Simulation summary

w-ZnS:Mg with Mg at 4.17% of cation sites, stress-free, one quasi-random Zn46Mg2S48 cell by r²SCAN+rVV10 => mean basal-plane Born effective charge of Zn (⊥ c) 1.92 e, mean transverse (Born) effective charge Z*T of Zn for displacement and polarization along c 2.01 e, mean basal-plane Born effective charge of Mg (⊥ c) 1.93 e, mean transverse (Born) effective charge Z*T of Mg for displacement and polarization along c 2.05 e, mean basal-plane Born effective charge of S (⊥ c) -1.92 e, mean transverse (Born) effective charge Z*T of S for displacement and polarization along c -2.02 e